Computed values

BaPbZr<sub>2</sub>O<sub>6</sub> (P4/mmm)
functional: WC
volume: 14.5 Å^3/atom

CoCu3 (Pmmm), +3% biaxial strain in the (001) plane
functional: MEAM (force field)
volume: 12.2 Å^3/atom